First-principles data

transition-state theory on r²SCAN+rVV10 run on amorphous SiO2 with 4.1 OH/nm², reaction O-H* + LaCp3 → O-La(C5H5)2* + CpH (LaCp3 = tris(cyclopentadienyl)lanthanum), at a gas pressure of 10 Pa, in a 1.45 nm² simulation cell (remark: this method missed its lab check on sticking probabilities; one patch of a glass that a learned potential made; the slab has a lower form) finished: log10 of the net rate per site in s⁻¹ at 150 °C, ignoring competing reactions = 4.1, log10 of the net rate per site in s⁻¹ at 250 °C, ignoring competing reactions = 4.1, log10 of the net rate per site in s⁻¹ at 350 °C, ignoring competing reactions = 4.1, log10 of the net rate per site in s⁻¹ at 450 °C, ignoring competing reactions = 4.0